Ca5V3O13 [P63/m] / r2SCAN meta-GGA / volume 13.8 Å³/atom